Calculated properties

Calculations on tetragonal BaPd₂InGe (space group No. 129) with DFT-r2SCAN yield a cell volume per atom of 23 Å3/atom. With HSE06+D3, we obtain for a sheet of monoclinic Sb₂SSeTe (space group No. 8) (number of layers: 1) a calculated bandgap of 1.0 eV.